* (110) cubic Mo surface (space group Im-3m), film thickness 4.5 Å: GGA-PBEsol (remark: doubtful: it includes the strain energy of another functional's geometry) surface formation energy 3.02 J/m2; vs experiment: Mo (bcc, Im-3m): mean surface energy 2.2 J/m²
* hexagonal Hg3 Li1 (space group P6_3/mmc), neutral missing Li atom, simulation box of 24 atoms: r²SCAN avg. 1NN radial relaxation around the defect (+ outward, − inward) -0.029 angstrom, largest atomic shift in the host crystal 0.060 angstrom